Simulation summary

Sr3LaSi8 (P-4m2) | r2SCAN meta-GGA | modulus of elasticity in shear: 45 GPa | modulus of elasticity in tension: 110 GPa
Na5Sr2N (R-3m) | r2SCAN meta-GGA | modulus of elasticity in shear: 5 GPa | modulus of elasticity in tension: 14 GPa
Nd3O4F (R-3m) | r2SCAN meta-GGA | modulus of elasticity in shear: 52 GPa | modulus of elasticity in tension: 138 GPa
Cu2Ta4O11 (C2/c) | r2SCAN+U | modulus of elasticity in shear: 49 GPa | modulus of elasticity in tension: 135 GPa